Task: estimate the r²SCAN with HSE06 band edges result for an Al_Li center in K2LiAlP2 (Ibam).
Answer: emission width at 300 K (hole capture at charge +1) 0.29 eV